PtPd3Se8 [C2/m], Se_i^0 center, vs. pure elements, 36 atoms/cell by hybrid DFT (HSE06) (remark: doubtful: it includes the strain energy of another functional's geometry) → formation energy 2.19 eV
Ta3Mo2 [I4/mmm], v_Mo^0 center, in the molybdenum-rich limit, using a cell of 25 atoms by DFT (r2SCAN) → formation energy 3.30 eV